DFT results

* Ca1 Fe1 O1 S1 (Cmc2₁): PBE0 magnetic moment per atom 0.00 μB/atom